Compound  Symmetry  System  Functional  Remark  Result
CaNiCu4  P-6m2  Mg substituting for Ca, 16.7% Mg  PBEsol  -  density of states within about 0.4 eV of the Fermi level 0.379 states/eV per atom
YRhZn  P31m, No. 157  neutral Zn_Y, 27 atoms per supercell  HSE06  -  density of states within about 0.4 eV of the Fermi level 0.390 states/eV per atom
Sc3InN2  P6_3/mmc, No. 194  P_N, 6.25% P doping  PBEsol  -  density of states within about 0.4 eV of the Fermi level 0.348 states/eV per atom
W2V2S5Se3  P3m1  -  LDA  -  density of states within about 0.4 eV of the Fermi level 0.355 states/eV per atom; spin polarisation near the Fermi level -7.59 %; largest spin moment on one atom 0.634 μB
KRuOCl4  C2/m, No. 12  -  rev-vdW-DF2  doubtful: it relaxed to a cell whose proportions differ from the given one's by over 8%  density of states within about 0.4 eV of the Fermi level 0.647 states/eV per atom; spin polarisation near the Fermi level -17.20 %; largest spin moment on one atom 0.485 μB
SrHfP2  R3m, No. 160  Sb_P (6-fold site), site fraction 1/14  r²SCAN  -  density of states within about 0.4 eV of the Fermi level 0.144 states/eV per atom
α-MoB2  -  -  LDA  -  density of states within about 0.4 eV of the Fermi level 0.471 states/eV per atom
MgRhCoSi  F-43m  neutral Mg-on-Co antisite, 32-atom cell  LDA  -  density of states within about 0.4 eV of the Fermi level 0.452 states/eV per atom
Co3Cu2Al2  R3m  Ir substituting for Co (site 1 of 3), 8.33% Ir  PBEsol  -  density of states within about 0.4 eV of the Fermi level 0.836 states/eV per atom; spin polarisation near the Fermi level -40.29 %; net spin moment of the cell 15.62 μB; largest spin moment on one atom 1.781 μB
In2Al2N3P  Pm  C substituting for N (site 1 of 3), 1 in 12  HSE06  -  density of states within about 0.4 eV of the Fermi level 0.113 states/eV per atom
Mg4CuGa  C2/c  neutral Mg interstitial, 24-atom cell  GAM  -  density of states within about 0.4 eV of the Fermi level 0.353 states/eV per atom
Fe2Al3Si  Fd-3m  Pt substituting for Fe, 1 in 8  mTASK  doubtful: the cells may be in different spin or electronic states, so their differences needn't come from the stated change  density of states within about 0.4 eV of the Fermi level 0.422 states/eV per atom; net spin moment of the cell 1.993 μB
In3SbSe2  I4/mmm  neutral Sb-on-In antisite (next to 1 Sb and 5 Se), 30-atom cell  SOGGA  -  density of states within about 0.4 eV of the Fermi level 0.330 states/eV per atom
Nb6CP2  C2/m, No. 12  Ta_Nb (14-fold site), site fraction 1/18  HISS  -  density of states within about 0.4 eV of the Fermi level 0.332 states/eV per atom
CuMnZrS4  Imma, No. 74  neutral Cu_Zr, 28 atoms per supercell  r²SCAN  -  density of states within about 0.4 eV of the Fermi level 0.354 states/eV per atom; spin polarisation near the Fermi level 73.45 %; net spin moment of the cell 13 μB; largest spin moment on one atom 3.810 μB
Ca6Ag16N  Im-3m, No. 229  neutral Vac_Ca, 46 atoms per supercell  HSE06  -  density of states within about 0.4 eV of the Fermi level 0.302 states/eV per atom